DFT results

With r²SCAN+rVV10, we obtain for the reaction HfCl4 → HfCl3* + Cl* at a full inhibitor layer of 3-hexyne (bound by hexyne + H* → C6H11*; 2.5 per nm²) on a-HfO₂ (6.7 OH/nm²) (A = 1.19 nm² per cell) (remark: not checked against measurements; a lower path may exist; includes a rearrangement of the surface; one patch of a glass that a learned potential made; the top may be a constrained point on the way into the layer) a transition-state energy (relative to the separated reactants) of -0.02 eV and a shift of the transition-state energy by the inhibitor (inhibited less uninhibited surface, each at its best site) of 2.25 eV.

Calculations on adsorption structure of HCl on bare, non-hydroxylated β-Si₃N₄(0001) (molecularly adsorbed at 0.67 per nm²) with r²SCAN+rVV10 (remark: the surface is metastable, as it has a lower form; at best metastable, as a reacted form is lower in r2SCAN+rVV10) yield a net Bader charge on the adsorbate of 0.02 e and a vacuum level shift on adsorption of -0.59 eV.

With RPBE, we obtain for Si (Fd-3m) (under a constant hydrostatic tension of 2 GPa, in shear on (111) along [11-2], other stresses relaxed, stress and strain counted from the hydrostatic state) (remark: not checked against measurements) an ideal shear strength (first peak of the true stress) of 8.10 GPa and an engineering shear strain at the peak stress of 31.5 %.

Calculations on O at an interstitial site (Oᵢ) in titanium diboride (P6/mmm) (O₂ partial pressure of 1 bar, provided no compound precipitates) with RPBE on rescaled r²SCAN geometries (remark: not checked against measurements) yield a log10 of the solubility in O atoms per host atom (100 °C) of -43.3, a log10 of the solubility in O atoms per host atom (400 °C) of -26.3 and a log10 of the solubility in O atoms per host atom (800 °C) of -18.3.

Calculations on an O atom (bonded to 3 In; 3.86 Å from the defect) at interstitial H (charge -1; as H on metal; nearest metals In at 1.9 Å, In at 1.9 Å, In at 2.7 Å, In at 2.7 Å and In at 3.4 Å) in In₂O₃ (amorphous) with HSE06 on r²SCAN geometries (remark: such values missed their lab check; a learned potential made the glass; usually not the lowest form at this charge; includes a lasting rearrangement of the glass) yield a quadrupole coupling C_Q of ¹⁷O of 4.90 MHz.

Calculations on a B atom (bonded to 4 H and B, and to Ru of the surface) of intact adsorbed B2H6 on bare RuAl(110) (coverage 1.00 per nm²) with r²SCAN+rVV10 (remark: at best metastable, as a reacted form is lower) yield a shortest bond length B-H of 1.25 Å, a longest bond length B-H of 1.33 Å, a bond length B-B of 1.74 Å, a bond length B-Ru (to the surface) of 2.15 Å and a height above the adsorbate-free surface's top heavy atom of 2.4 Å.

Calculations on Ru at the Σ9 (221)[11̄0] symmetric tilt boundary in face-centred cubic Cu (replacing Cu, 1.3 solute atoms per nm²) with DFT (r2SCAN) (remark: the solute's site lies off the boundary plane) yield a shortest Ru-Cu distance of 2.55 Å, a Bader charge of the Ru solute of -0.23 e and an expansion normal to the boundary, relative to the clean one of 0.03 Å.

Calculations on Zn-doped, O-deficient tetragonal ZrO₂ (P42/nmc) with Zn on 3.12% of cation sites and compensating vacancies on 1.56% of O sites (polar-phase (111) in-plane lattice, ε∥ = 0%, this phase in its lowest-energy epitaxial orientation, single quasirandom Zr₃₁ZnO₆₃ supercell) with DFT-PBEsol (remark: not checked against measurements) yield a mean optical permittivity of 5.52.

With rev-vdW-DF2, we obtain for Ir(CH2CHCH2)(CO)2 adsorbed on Al/Ir-terminated IrAl(110) (remark: this method missed its lab check) a formation energy (against Ir(s), CH4(g), H2O(g) and H2(g)) of 4.65 eV.

Calculations on an O atom (bonded to 2 In, 1 Ga and 1 Zn; 3.33 Å from the defect) at an O vacancy (charge 0; the missing O was bonded to 2 In and 2 Zn; nearest metals Zn at 1.7 Å, In at 1.8 Å, In at 2.5 Å, Zn at 2.6 Å and Zn at 3.5 Å) in amorphous indium gallium zinc oxide with an atomic ratio of In:Ga:Zn = 1:1:2 with LAK on r²SCAN geometries (remark: such values missed their lab check; a learned potential made the glass) yield a quadrupole coupling C_Q of ¹⁷O of 4.61 MHz.

With DFT (r2SCAN), we obtain for interstitial H in hexagonal La2O3 (P-3m1) (net spin 1 μB at charge 0 and 0 μB at charge -1, in a metastable form at charge 0) (remark: one charge is never the lowest (negative U); from an extrapolated curve; such values missed their lab check) a relaxation energy (charge 0, from the geometry of charge -1) of 1.01 eV and a Huang Rhys factor (charge 0, from the geometry of charge -1) of 33.

Calculations on the gas-phase reaction MoOCl4 + HOSiH2OSiH2OH → MoO(OSiH2OSiH2OH)Cl3 + HCl (second reactant: a molecular model of a pair of neighbouring silanols; surface modeled: silica) with transition-state theory with Eckart tunneling on PW6B95-D3(BJ)//ωB97X-D3(BJ) (remark: not checked against measurements; a proton relay through the neighboring OH wasn't searched, and can be far lower) yield a log10 of the rate constant in cm³ molecule⁻¹ s⁻¹ (100 °C, high-pressure limit) of -16.6, a log10 of the rate constant in cm³ molecule⁻¹ s⁻¹ (200 °C, high-pressure limit) of -16.5, a log10 of the rate constant in cm³ molecule⁻¹ s⁻¹ (300 °C, high-pressure limit) of -16.4 and a log10 of the rate constant in cm³ molecule⁻¹ s⁻¹ (400 °C, high-pressure limit) of -16.3.

Calculations on the reactant complex of the gas-phase reaction HfCpCl3 + B(OH)(OSiH3)2 → Hf(OB(OSiH3)2)Cl3 + CpH (singlet; second reactant: a molecular model of boron's hydroxyl; surface modeled: silica) with ωB97X-D3(BJ) yield a H-C distance (bond that the reaction forms) of 3.65 Å and a H-C Mayer bond order (bond that the reaction forms) of 0.00.

Calculations on w-AlN:In with In at 33.3% of cation sites (ε = +2% (biaxial), (0001) film, Al₃₂In₁₆N₄₈ SQS supercell, collective wurtzite-to-wurtzite inversion via the layered-hexagonal geometry) with DFT (r2SCAN) (remark: not checked against measurements) yield a switching barrier of 397.3 meV per formula unit, an energy of the reversed state relative to the start, with the dopants left in place of -0.1 meV per formula unit and a spontaneous polarization (half the charge switched along c) of 116.7 μC/cm².

With transition-state theory on HSE06-D3(BJ)//r²SCAN+rVV10 (no better than guessing on published processes), we obtain for the initial uptake of tetraisopropoxohafnium with no inhibitor on model native CuO_x surface (Cu₂O(100), 5.6 bridge-bonded OH per nm²) relative to an amorphous SiO₂ surface (4.1 OH per nm²) (precursor gas at 10 Pa) (remark: r2SCAN+rVV10 missed its lab check on sticking probabilities; first steps on ideal surfaces, not a film's selectivity; one patch of a glass that a learned potential made; the slab has a lower form; this approach missed its lab check on selectivity) a log10 of the uptake rate on oxidised Cu over that on SiO2 (150 °C) of 0.0, a log10 of the uptake rate on oxidised Cu over that on SiO2 (250 °C) of 0.0 and a log10 of the uptake rate on oxidised Cu over that on SiO2 (350 °C) of 0.0.

With rev-vdW-DF2, we obtain for atomic Cl adsorbed on Al/Co-terminated CoAl(110) a shortest bond from adsorbate Cl to surface Co of 2.34 Å and a shortest bond from adsorbate Cl to surface Al of 2.40 Å.